Calculated properties

r2SCAN gives Sc3RuPt2 in P4/mmm a mean Bader basin volume (Sc) of 10.0 Å³, a mean Bader basin volume (Ru) of 23.2 Å³ and a mean Bader basin volume (Pt) of 24.8 Å³. r2SCAN gives Au6Sn2Sr in P4/mmm a mean Bader basin volume (Sr) of 20.6 Å³, a mean Bader basin volume (Au) of 21.8 Å³ and a mean Bader basin volume (Sn) of 23.6 Å³. r2SCAN+rVV10 predicts that BaBiMgSb in I4/mmm has a mean Bader basin volume (Ba) of 29.7 Å³, a mean Bader basin volume (Mg) of 7.4 Å³, a mean Bader basin volume (Bi) of 41.0 Å³ and a mean Bader basin volume (Sb) of 54.3 Å³. r2SCAN gives Mg4In15Sn in P4/mmm a mean Bader basin volume (Mg) of 8.6 Å³, a mean Bader basin volume (In) of 28.9 Å³ and a mean Bader basin volume (Sn) of 28.2 Å³.